Relaxed structures from a DFT study of these cases:
- B on Si's site with added H near the interface of nitrided SiO2 on the polar faces of 4H-SiC
- B on Si's site near the interface of nitrided SiO2 on the polar faces of 4H-SiC

They can include metastable forms and reference structures, such as a clean host or a free molecule. Learned potentials proposed many of the starting structures, and made any amorphous part.

A periodic cell (BC83H3N13O62Si121, charge -1), relaxed in HSE06:
283
Lattice="11.0972 0 0 -0.4268 11.089 0 -0.4669 -0.38 26.8402" pbc="T T T"
C 7.992 0.699 0.564
C 2.035 2.06 0.731
C 3.291 7.291 0.71
C 0.206 7.942 0.698
C 10.133 2.937 0.823
C 6.338 6.516 0.771
C 1.216 5.058 0.888
N 8.376 8.784 0.914
N 5.408 9.563 0.895
N 10.547 10.967 0.921
N 5.01 1.375 0.951
N 7.098 3.606 0.997
N 4.197 4.283 0.998
N 9.25 5.821 1.033
N 2.453 10.247 0.964
Si 9.733 1.13 1.335
Si 5.028 7.853 1.315
Si 10.048 9.285 1.323
Si 7.106 10.004 1.285
Si 1.581 0.322 1.385
Si 6.685 1.9 1.379
Si 3.764 2.588 1.392
Si 0.769 3.331 1.45
Si 8.048 7.074 1.43
Si 1.994 8.548 1.356
Si 4.142 10.756 1.393
Si 8.778 4.134 1.462
Si 5.845 4.776 1.464
Si 2.948 5.515 1.451
Si -0.159 6.247 1.493
C 9.686 1.131 3.231
C 4.995 7.772 3.221
C 1.994 8.495 3.246
C 10.128 9.236 3.227
C 7.131 10.028 3.205
C 1.581 0.377 3.266
C 6.714 1.854 3.263
C 3.716 2.59 3.279
C 0.75 3.332 3.31
C 8.834 4.085 3.322
C 5.859 4.827 3.323
C 2.885 5.563 3.313
C -0.118 6.286 3.338
C 7.98 7.055 3.298
C 4.144 10.731 3.271
Si 6.278 0.138 3.902
Si 3.29 0.868 3.913
Si 0.302 1.603 3.905
Si 8.41 2.349 3.913
Si 5.429 3.087 3.922
Si 2.456 3.828 3.935
Si 10.551 4.558 3.945
Si 7.559 5.327 3.945
Si 4.585 6.061 3.928
Si 1.593 6.786 3.93
Si 9.691 7.537 3.928
Si 6.701 8.297 3.883
Si 3.71 9.005 3.887
Si 0.724 9.736 3.893
Si 8.841 10.485 3.868
C 6.276 0.135 5.795
C 3.292 0.872 5.797
C 0.302 1.605 5.786
C 8.416 2.347 5.798
C 5.433 3.091 5.804
C 2.45 3.833 5.81
C 10.553 4.566 5.817
C 7.56 5.323 5.817
C 4.582 6.062 5.806
C 1.59 6.791 5.812
C 9.69 7.537 5.807
C 6.697 8.281 5.782
C 3.711 9.003 5.786
C 0.729 9.734 5.78
C 8.838 10.477 5.766
Si 1.583 0.368 6.41
Si 9.696 1.105 6.413
Si 6.709 1.857 6.433
Si 3.726 2.596 6.432
Si 0.741 3.329 6.428
Si 8.837 4.081 6.421
Si 5.853 4.821 6.437
Si 2.878 5.562 6.431
Si -0.125 6.302 6.426
Si 7.981 7.05 6.434
Si 4.995 7.784 6.432
Si 2.009 8.516 6.442
Si 10.122 9.259 6.431
Si 7.13 9.998 6.421
Si 4.139 10.728 6.432
C 1.586 0.362 8.267
C 9.699 1.098 8.283
C 6.71 1.86 8.313
C 3.73 2.599 8.303
C 0.743 3.329 8.301
C 8.83 4.087 8.286
C 5.848 4.82 8.318
C 2.88 5.563 8.3
C -0.13 6.307 8.294
C 7.983 7.046 8.319
C 4.993 7.778 8.314
C 2.006 8.517 8.331
C 10.125 9.265 8.316
C 7.127 9.994 8.306
C 4.134 10.727 8.32
Si 7.996 0.628 8.943
Si 4.998 1.364 8.95
Si 2.034 2.051 8.926
Si 10.098 2.834 8.875
Si 7.133 3.591 8.943
Si 1.166 5.088 8.898
Si 9.271 5.804 8.94
Si 8.418 8.777 8.948
Si -0.09 -0.1 8.973
Si 4.141 4.322 8.959
Si 6.272 6.548 8.951
Si 3.285 7.284 8.966
Si 0.294 8.022 8.963
Si 5.416 9.498 8.954
Si 2.413 10.251 8.992
C 10.088 2.833 10.716
C 1.17 5.088 10.75
C 8.011 0.632 10.831
C 4.999 1.367 10.834
C 2.019 1.948 10.78
C 7.141 3.597 10.831
C 9.274 5.8 10.834
C 6.275 6.547 10.841
C 8.426 8.794 10.833
C 5.397 9.493 10.846
C 0.01 -0.067 10.869
C 4.135 4.318 10.858
C 3.271 7.287 10.864
C 0.279 8.012 10.862
C 2.339 10.31 10.894
Si 0.754 3.285 11.137
B 1.594 0.384 11.431
Si 9.763 1.127 11.431
Si 6.708 1.868 11.436
Si 8.873 4.059 11.436
Si 7.998 7.057 11.431
Si 7.115 10.005 11.448
Si 3.668 2.565 11.455
Si 5.859 4.816 11.476
Si 2.841 5.545 11.487
Si -0.113 6.269 11.487
Si 4.981 7.758 11.489
Si 1.973 8.544 11.481
Si 10.152 9.319 11.469
Si 4.09 10.737 11.454
C 0.737 3.335 12.856
C 9.733 1.172 13.327
C 6.687 1.885 13.303
C 8.002 7.062 13.294
C 7.108 10.012 13.332
C 4.134 10.714 13.341
C 1.594 0.416 13.396
C 3.688 2.612 13.361
C 8.906 4.05 13.351
C 5.906 4.832 13.389
C 2.825 5.504 13.424
C -0.128 6.25 13.437
C 4.968 7.723 13.409
C 1.965 8.489 13.366
C 10.113 9.317 13.377
Si 0.389 1.815 13.842
Si 6.247 0.162 13.927
Si 8.415 2.355 13.91
Si 2.212 3.731 13.873
Si -0.365 4.372 13.888
Si 7.668 5.333 13.911
Si 9.684 7.59 13.939
Si 3.68 8.989 13.914
Si 8.807 10.559 13.93
Si 3.303 0.881 13.962
Si 5.415 3.124 13.972
Si 4.551 5.963 14.044
Si 6.7 8.268 13.957
Si 0.725 9.782 14.023
Si 1.566 6.74 14.066
C 0.742 3.288 15.164
H 6.716 8.261 15.438
O 7.961 5.462 15.527
O 3.491 8.941 15.541
O 3.624 0.968 15.598
O 8.382 2.193 15.553
O 8.539 10.74 15.568
N 6.289 0.414 15.674
N 5.364 3.102 15.74
O 4.553 5.677 15.69
N 9.512 7.785 15.658
N 0.737 9.446 15.79
N 1.629 6.809 15.852
Si 7.91 0.758 16.167
Si 5.034 1.461 16.261
H 0.728 3.26 16.253
Si 2.123 8.457 16.259
Si 8.995 6.332 16.413
Si 5.014 4.492 16.716
O 10.361 5.456 16.7
Si -0.608 8.79 16.671
Si 0.611 6.275 17.161
O 6.126 5.172 17.702
O 8.225 6.774 17.739
O 0.028 7.698 17.71
O 7.907 0.869 17.751
O 3.932 3.935 17.838
O 2.569 8.462 17.796
O 9.791 9.706 17.814
O 4.882 1.508 17.884
Si 6.882 6.344 18.505
O 1.154 5.674 18.598
Si 3.995 2.582 18.735
O 5.965 7.668 18.695
O 0.273 0.673 18.834
O 2.507 2.002 18.962
Si 7.62 0.376 19.245
Si 10.013 10.48 19.203
Si 2.458 8.87 19.332
O 6.026 10.335 19.304
O 2.066 10.437 19.388
Si 1.715 0.756 19.567
Si 5.529 8.838 19.723
O 8.995 -0.26 19.762
O 7.445 5.807 19.918
Si 0.68 6.392 20.009
O 3.939 8.779 19.96
O 7.414 1.715 20.125
O 10.141 6.212 20.12
O 1.425 7.852 20.074
O 4.619 2.767 20.211
O -0.382 9.836 20.56
Si 8.805 5.507 20.737
O 8.924 3.877 20.841
O 6.198 8.467 21.14
O 1.41 0.889 21.168
Si 7.914 2.696 21.319
O 1.187 5.688 21.388
Si 5.127 2.602 21.729
Si 0.205 10.7 21.823
O 6.544 3.377 21.873
O 5.449 1.071 22.173
O 8.566 6.097 22.214
O 7.619 10.409 22.157
O 8.634 1.831 22.488
Si 6.613 9.203 22.496
O 3.997 3.114 22.748
O 10.525 0.067 22.774
O 1.259 9.939 22.796
Si 8.967 0.331 23
Si 1.292 5.783 22.991
O 5.342 9.817 23.273
O 7.345 8.141 23.419
O 1.846 4.369 23.506
Si 7.736 6.591 23.485
O 2.334 6.919 23.462
Si 5.295 0.239 23.55
O 6.404 5.696 23.69
O -0.09 6.104 23.755
O 3.735 0.216 23.879
Si 3.189 3.662 24.023
Si 2.037 10.369 24.157
O 8.614 0.015 24.565
O 4.582 7.316 24.673
O 6.146 0.871 24.796
O 4.195 4.685 24.769
Si 5.291 5.866 24.837
O 8.647 6.536 24.798
Si 2.989 7.527 24.797
O 2.558 9.059 24.919
O 1.519 0.147 25.129
O 2.643 2.548 25.062
Si 10.129 6.046 25.112
O -0.045 2.171 25.235
O 8.283 2.359 25.368
Si 7.608 0.862 25.53
O 9.975 4.469 25.488
Si 1.433 1.663 25.696
Si 9.739 2.91 25.85
O 2.551 6.724 26.143
O -0.297 7.137 26.143
O 6.096 5.879 26.227
H 0.789 4.685 26.639

A periodic cell (BC83H3N13O62Si121, charge +1), relaxed in HSE06:
283
Lattice="11.0972 0 0 -0.4268 11.089 0 -0.4669 -0.38 26.8402" pbc="T T T"
C 7.987 0.709 0.568
C 2.027 2.07 0.743
C 3.284 7.3 0.713
C 0.2 7.953 0.704
C 10.127 2.948 0.831
C 6.334 6.527 0.777
C 1.211 5.068 0.898
N 8.37 8.795 0.923
N 5.402 9.576 0.903
N 10.54 10.979 0.933
N 5.004 1.388 0.96
N 7.092 3.618 1.009
N 4.191 4.295 1.012
N 9.244 5.832 1.045
N 2.446 10.258 0.976
Si 9.726 1.143 1.335
Si 5.022 7.863 1.31
Si 10.042 9.296 1.323
Si 7.1 10.017 1.281
Si 1.574 0.334 1.386
Si 6.68 1.912 1.376
Si 3.756 2.599 1.392
Si 8.043 7.085 1.432
Si 1.987 8.558 1.354
Si 4.135 10.768 1.391
Si 0.763 3.341 1.453
Si 8.773 4.145 1.462
Si 5.839 4.788 1.466
Si 2.942 5.526 1.454
Si -0.165 6.258 1.495
C 9.678 1.144 3.24
C 4.987 7.782 3.226
C 10.12 9.248 3.237
C 7.124 10.04 3.211
C 1.573 0.39 3.276
C 6.706 1.867 3.27
C 3.707 2.603 3.288
C 0.742 3.345 3.322
C 8.828 4.097 3.331
C 5.851 4.839 3.335
C 2.877 5.574 3.324
C -0.124 6.297 3.348
C 7.974 7.066 3.308
C 1.986 8.506 3.253
C 4.137 10.744 3.276
Si 6.271 0.15 3.896
Si 3.282 0.881 3.909
Si 0.294 1.616 3.903
Si 8.402 2.362 3.91
Si 5.42 3.099 3.92
Si 2.449 3.84 3.936
Si 10.543 4.57 3.946
Si 7.553 5.337 3.946
Si 4.577 6.073 3.929
Si 1.586 6.797 3.929
Si 9.685 7.547 3.926
Si 6.693 8.308 3.877
Si 3.704 9.016 3.88
Si 0.717 9.75 3.889
Si 8.833 10.498 3.865
C 6.268 0.148 5.798
C 3.285 0.887 5.803
C 0.292 1.622 5.797
C 8.404 2.362 5.807
C 5.42 3.104 5.813
C 2.44 3.846 5.825
C 10.544 4.578 5.83
C 7.553 5.332 5.831
C 4.57 6.073 5.82
C 1.582 6.803 5.822
C 9.685 7.545 5.817
C 6.689 8.292 5.785
C 3.705 9.016 5.788
C 0.721 9.751 5.787
C 8.829 10.494 5.775
Si 1.577 0.388 6.398
Si 9.684 1.126 6.407
Si 6.696 1.87 6.422
Si 3.715 2.608 6.43
Si 0.73 3.345 6.425
Si 8.83 4.091 6.425
Si 5.843 4.834 6.433
Si 2.865 5.575 6.437
Si -0.129 6.312 6.429
Si 7.972 7.061 6.427
Si 4.988 7.797 6.423
Si 2.002 8.53 6.425
Si 10.112 9.27 6.413
Si 7.12 10.008 6.41
Si 4.133 10.741 6.418
C 1.579 0.391 8.275
C 9.685 1.126 8.3
C 6.693 1.875 8.315
C 3.713 2.612 8.323
C 0.73 3.347 8.318
C 8.828 4.095 8.31
C 5.839 4.832 8.325
C 2.861 5.574 8.329
C -0.131 6.313 8.319
C 7.973 7.059 8.323
C 4.984 7.792 8.316
C 1.999 8.534 8.323
C 10.112 9.273 8.307
C 7.115 10.003 8.306
C 4.129 10.742 8.319
Si -0.112 -0.095 8.918
Si 7.971 0.637 8.917
Si 4.987 1.376 8.944
Si 2.009 2.096 8.921
Si 10.107 2.857 8.901
Si 7.123 3.603 8.936
Si 1.152 5.084 8.93
Si 9.258 5.821 8.934
Si 6.262 6.562 8.944
Si 0.29 8.04 8.943
Si 8.407 8.789 8.939
Si 5.404 9.511 8.948
Si 4.136 4.335 8.956
Si 3.278 7.306 8.952
Si 2.415 10.261 8.951
C 0.002 -0.056 10.828
C 7.979 0.635 10.807
C 4.991 1.378 10.845
C 1.981 1.985 10.834
C 10.11 2.857 10.789
C 7.132 3.606 10.834
C 1.155 5.07 10.833
C 9.262 5.818 10.836
C 6.262 6.562 10.842
C 0.278 8.035 10.844
C 8.421 8.812 10.837
C 4.125 4.324 10.866
C 3.26 7.324 10.853
C 5.375 9.511 10.853
C 2.317 10.344 10.877
B 1.575 0.396 11.099
Si 0.738 3.315 11.322
Si 9.708 1.115 11.35
Si 6.702 1.88 11.435
Si 8.849 4.085 11.424
Si 7.983 7.073 11.429
Si 7.097 10.008 11.444
Si 3.685 2.569 11.464
Si 5.854 4.831 11.47
Si 2.857 5.587 11.457
Si -0.132 6.314 11.456
Si 4.971 7.776 11.488
Si 1.956 8.564 11.484
Si 10.152 9.319 11.464
Si 4.078 10.759 11.474
C 9.679 1.095 13.248
C 0.731 3.197 13.208
C 6.71 1.885 13.306
C 7.99 7.068 13.296
C 7.092 10.001 13.332
C 3.724 2.597 13.395
C 8.887 4.06 13.352
C 5.904 4.837 13.384
C 2.856 5.558 13.362
C -0.131 6.314 13.381
C 4.964 7.735 13.412
C 1.964 8.48 13.375
C 10.123 9.315 13.384
C 4.127 10.725 13.376
Si 0.34 1.434 13.509
C 1.625 0.336 13.797
Si 2.427 3.838 13.831
Si 10.602 4.573 13.845
Si 8.431 2.343 13.906
Si 7.639 5.352 13.921
Si 3.674 8.987 13.941
Si 8.782 10.5 13.928
Si 6.259 0.163 13.951
Si 5.468 3.131 14.003
Si 4.574 5.986 14.045
Si 9.657 7.608 13.951
Si 6.685 8.269 13.967
Si 3.34 0.879 14.091
Si 1.571 6.739 14.077
Si 0.724 9.693 14.138
C 0.841 3.726 14.794
H 6.707 8.265 15.447
O 8.48 2.167 15.535
H 0.63 2.953 15.533
O 7.949 5.447 15.526
O 3.477 8.911 15.561
O 8.581 10.724 15.555
N 6.352 0.429 15.687
O 3.713 1.003 15.689
O 4.53 5.656 15.671
N 9.504 7.755 15.664
N 5.438 3.123 15.755
N 1.633 6.739 15.85
N 0.741 9.341 15.861
Si 7.975 0.747 16.187
Si 5.135 1.491 16.324
Si 2.14 8.373 16.31
Si 8.992 6.298 16.428
O 10.361 5.396 16.647
Si 5.025 4.504 16.737
Si -0.619 8.724 16.729
Si 0.61 6.198 17.177
O 6.119 5.205 17.704
O 0.005 7.605 17.73
O 7.966 0.875 17.759
O 3.932 3.916 17.818
O 8.245 6.741 17.753
O 2.604 8.318 17.827
O 9.783 9.651 17.849
O 5.003 1.556 17.935
Si 6.89 6.357 18.535
O 1.143 5.601 18.607
O 5.992 7.693 18.684
O 0.292 0.632 18.81
Si 4.02 2.581 18.757
O 2.556 1.925 18.899
Si 10.024 10.458 19.229
Si 7.638 0.384 19.262
Si 2.479 8.807 19.35
O 6.039 10.348 19.285
O 2.062 10.366 19.313
Si 1.746 0.7 19.531
Si 5.552 8.852 19.73
O 9.009 -0.258 19.774
O 7.442 5.811 19.938
Si 0.681 6.34 20.031
O 3.962 8.77 19.972
O 7.418 1.723 20.125
O 10.143 6.19 20.124
O 1.437 7.797 20.08
O 4.587 2.808 20.238
O -0.366 9.819 20.574
O 8.919 3.875 20.846
Si 8.805 5.501 20.76
O 1.469 0.846 21.131
O 6.239 8.483 21.131
Si 7.908 2.701 21.333
O 1.185 5.644 21.407
Si 5.116 2.619 21.754
Si 0.229 10.699 21.828
O 6.537 3.386 21.876
O 5.433 1.083 22.172
O 8.569 6.097 22.231
O 7.646 10.412 22.17
O 8.624 1.84 22.502
Si 6.632 9.212 22.501
O 10.549 0.115 22.753
O 3.992 3.129 22.775
O 1.263 9.937 22.813
Si 8.988 0.344 23.008
Si 1.291 5.775 23.012
O 5.346 9.823 23.252
O 7.345 8.144 23.43
Si 5.295 0.24 23.548
Si 7.733 6.594 23.5
O 2.337 6.916 23.465
O 1.837 4.368 23.553
O 6.4 5.7 23.7
O -0.093 6.116 23.762
O 3.739 0.211 23.896
Si 3.189 3.669 24.056
Si 2.039 10.368 24.176
O 8.643 0.03 24.575
O 4.58 7.322 24.696
O 6.157 0.866 24.789
O 4.196 4.69 24.8
Si 5.291 5.872 24.85
O 8.642 6.54 24.814
Si 2.985 7.526 24.804
O 2.551 9.056 24.941
O 1.518 0.149 25.145
O 2.652 2.546 25.091
Si 10.126 6.056 25.118
O -0.047 2.177 25.245
O 8.279 2.372 25.378
Si 7.615 0.87 25.524
O 9.979 4.481 25.505
Si 1.43 1.666 25.703
Si 9.738 2.921 25.852
O 6.104 5.886 26.239
O 2.54 6.721 26.151
O -0.301 7.147 26.154
H 0.784 4.694 26.649

A periodic cell (BC83H4N13O62Si121, charge +2), relaxed in r2SCAN:
284
Lattice="11.0972 0 0 -0.4268 11.089 0 -0.4669 -0.38 26.8402" pbc="T T T"
C 7.982 0.708 0.531
C 2.02 2.064 0.706
C 6.333 6.518 0.742
C 3.276 7.283 0.667
C 0.21 7.946 0.663
C 10.124 2.946 0.785
N 5.001 1.383 0.915
C 1.21 5.06 0.854
N 8.373 8.791 0.881
N 5.402 9.574 0.857
N 2.448 10.258 0.935
N 10.539 10.976 0.889
N 7.088 3.614 0.965
N 4.187 4.288 0.968
N 9.243 5.83 1.003
Si 7.101 10.019 1.232
Si 1.572 0.334 1.34
Si 9.72 1.144 1.286
Si 6.678 1.906 1.331
Si 3.751 2.591 1.343
Si 5.025 7.868 1.264
Si 1.992 8.569 1.317
Si 10.042 9.3 1.275
Si 4.138 10.768 1.343
Si 0.758 3.334 1.408
Si 8.771 4.138 1.413
Si 5.835 4.779 1.423
Si 2.938 5.511 1.413
Si -0.163 6.248 1.45
Si 8.047 7.084 1.392
C 1.575 0.382 3.237
C 9.679 1.137 3.198
C 6.706 1.861 3.231
C 3.71 2.596 3.248
C 4.987 7.776 3.184
C 1.993 8.497 3.212
C 10.123 9.239 3.196
C 7.125 10.032 3.173
C 4.141 10.738 3.237
C 0.741 3.339 3.281
C 8.826 4.093 3.288
C 5.85 4.832 3.295
C 2.878 5.567 3.286
C -0.124 6.291 3.306
C 7.972 7.061 3.272
Si 6.694 8.306 3.849
Si 8.83 10.495 3.829
Si 6.273 0.148 3.865
Si 3.284 0.877 3.873
Si 0.292 1.613 3.864
Si 8.4 2.359 3.874
Si 5.421 3.094 3.886
Si 2.448 3.833 3.899
Si 10.541 4.565 3.907
Si 7.55 5.332 3.911
Si 4.577 6.067 3.895
Si 1.585 6.789 3.895
Si 9.685 7.542 3.893
Si 3.707 9.017 3.852
Si 0.715 9.747 3.854
C 8.832 10.481 5.74
C 6.275 0.141 5.771
C 3.291 0.877 5.769
C 0.295 1.611 5.756
C 8.408 2.354 5.772
C 5.431 3.096 5.781
C 2.446 3.837 5.787
C 10.544 4.572 5.791
C 7.552 5.328 5.798
C 4.576 6.067 5.788
C 1.584 6.792 5.789
C 9.684 7.537 5.783
C 6.69 8.286 5.763
C 3.708 9.008 5.762
C 0.724 9.734 5.752
Si 1.581 0.373 6.36
Si 9.688 1.112 6.376
Si 6.706 1.86 6.409
Si 3.728 2.602 6.397
Si 0.734 3.336 6.389
Si 8.832 4.084 6.398
Si 5.849 4.825 6.417
Si 2.875 5.564 6.41
Si -0.128 6.302 6.403
Si 7.976 7.05 6.412
Si 4.992 7.785 6.413
Si 2.006 8.512 6.408
Si 10.115 9.256 6.394
Si 7.126 9.999 6.399
Si 4.142 10.732 6.399
C 1.581 0.369 8.228
C 9.685 1.111 8.258
C 6.703 1.867 8.304
C 3.73 2.609 8.281
C 0.729 3.342 8.272
C 8.822 4.095 8.274
C 5.84 4.827 8.311
C 2.872 5.569 8.295
C -0.137 6.312 8.284
C 7.975 7.053 8.31
C 4.985 7.786 8.309
C 2 8.516 8.308
C 10.115 9.262 8.29
C 7.121 10.001 8.3
C 4.137 10.735 8.299
Si -0.115 -0.104 8.899
Si 7.99 0.63 8.938
Si 4.997 1.368 8.942
Si 2.031 2.08 8.856
Si 10.094 2.84 8.862
Si 7.129 3.595 8.938
Si 1.163 5.091 8.895
Si 9.266 5.808 8.934
Si 6.268 6.551 8.949
Si 0.291 8.023 8.949
Si 8.413 8.779 8.944
Si 2.428 10.241 8.924
Si 4.138 4.327 8.955
Si 3.283 7.287 8.964
Si 5.414 9.501 8.955
C 2.011 1.947 10.727
C 10.082 2.845 10.711
C 0.015 -0.058 10.81
C 8.016 0.639 10.835
C 4.995 1.375 10.838
C 7.133 3.606 10.829
C 1.159 5.08 10.759
C 9.265 5.81 10.832
C 6.263 6.559 10.844
C 8.429 8.811 10.84
C 2.326 10.328 10.843
B 1.583 0.395 10.938
C 4.117 4.312 10.865
C 3.257 7.303 10.872
C 0.274 8.015 10.854
C 5.383 9.51 10.859
Si 0.728 3.29 11.169
Si 9.762 1.152 11.445
Si 8.857 4.077 11.448
Si 6.705 1.883 11.457
Si 3.666 2.562 11.487
Si 5.844 4.827 11.492
Si 2.826 5.555 11.506
Si -0.128 6.277 11.498
Si 7.986 7.07 11.451
Si 4.966 7.772 11.513
Si 1.946 8.556 11.502
Si 10.16 9.32 11.486
Si 7.107 10.019 11.473
Si 4.079 10.765 11.483
H 1.561 0.395 12.773
C 0.751 3.287 12.899
C 9.742 1.175 13.342
C 6.687 1.891 13.319
C 7.996 7.069 13.309
C 3.677 2.6 13.405
C 8.904 4.055 13.357
C 5.898 4.837 13.394
C 2.82 5.511 13.434
C -0.129 6.257 13.439
C 4.96 7.734 13.429
C 1.951 8.511 13.394
C 10.129 9.327 13.404
C 7.109 10.018 13.355
C 4.113 10.73 13.386
C 1.571 0.432 13.88
Si 8.411 2.363 13.938
Si 2.204 3.749 13.923
Si -0.372 4.398 13.909
Si 7.656 5.339 13.936
Si 6.253 0.172 13.977
Si 0.334 1.87 14.02
Si 5.423 3.137 14.017
Si 9.673 7.594 13.979
Si 6.692 8.274 13.995
Si 3.666 8.994 13.966
Si 8.81 10.562 13.964
Si 3.348 0.903 14.146
Si 4.544 5.973 14.076
Si 1.557 6.74 14.109
Si 0.703 9.728 14.204
C 0.705 3.369 15.23
O 7.938 5.449 15.545
H 6.707 8.265 15.474
O 8.423 2.194 15.573
O 3.468 8.93 15.584
O 8.588 10.742 15.597
N 6.341 0.424 15.713
O 3.707 0.995 15.741
O 4.546 5.684 15.706
N 9.502 7.764 15.687
N 5.417 3.127 15.769
N 1.625 6.764 15.882
N 0.733 9.372 15.914
Si 7.965 0.759 16.223
H 0.678 3.383 16.317
Si 5.135 1.498 16.361
Si 2.14 8.391 16.357
Si 8.979 6.305 16.451
O 10.345 5.421 16.703
Si 5.018 4.511 16.759
Si 10.458 8.736 16.768
Si 0.602 6.214 17.207
O 6.124 5.189 17.732
O 7.951 0.877 17.796
O 3.913 3.929 17.831
O 8.227 6.768 17.768
O 0.013 7.632 17.77
O 2.626 8.333 17.867
O 9.726 9.654 17.873
O 5.011 1.57 17.972
O 1.161 5.612 18.622
Si 6.878 6.36 18.552
O 5.966 7.69 18.697
O 0.309 0.615 18.812
Si 4.021 2.605 18.783
O 2.562 1.942 18.951
Si 10.016 10.464 19.244
Si 7.636 0.401 19.307
O 6.05 10.348 19.341
Si 2.493 8.815 19.395
O 2.086 10.377 19.355
Si 1.751 0.704 19.557
O 9.026 -0.204 19.827
Si 5.557 8.844 19.761
O 7.439 5.819 19.957
Si 0.692 6.346 20.042
O 3.97 8.773 20.034
O 10.151 6.209 20.131
O 1.45 7.8 20.122
O 7.406 1.752 20.156
O 4.616 2.866 20.249
O -0.369 9.787 20.57
Si 8.811 5.527 20.77
O 8.931 3.902 20.888
O 1.445 0.836 21.157
O 6.265 8.442 21.151
Si 7.924 2.718 21.363
O 1.202 5.608 21.398
Si 5.13 2.634 21.76
Si 0.223 10.661 21.828
O 6.555 3.387 21.941
O 5.418 1.079 22.143
O 8.582 6.159 22.233
O 7.595 10.437 22.175
O 8.667 1.843 22.511
Si 6.611 9.212 22.512
O 10.542 0.044 22.772
O 3.992 3.131 22.78
O 1.27 9.891 22.801
Si 8.989 0.332 23.001
Si 1.304 5.77 22.995
O 5.297 9.807 23.235
O 2.363 6.915 23.432
Si 5.272 0.237 23.517
Si 7.731 6.629 23.498
O 7.332 8.18 23.483
O 1.83 4.375 23.59
O 6.4 5.717 23.668
O -0.087 6.14 23.726
O 3.717 0.223 23.884
Si 3.191 3.666 24.059
Si 2.033 10.354 24.157
O 8.646 0.023 24.576
O 4.589 7.323 24.728
O 6.141 0.865 24.76
O 4.203 4.687 24.81
Si 5.301 5.866 24.826
O 8.638 6.546 24.82
Si 2.992 7.528 24.774
O 2.559 9.054 24.946
O 1.499 0.127 25.128
O 2.659 2.533 25.089
Si 10.129 6.055 25.073
O -0.055 2.165 25.198
O 8.259 2.383 25.344
Si 7.601 0.873 25.485
O 9.987 4.479 25.461
Si 1.421 1.653 25.664
Si 9.73 2.917 25.798
O 2.516 6.696 26.114
O -0.277 7.157 26.109
O 6.145 5.871 26.208
H 0.79 4.684 26.604
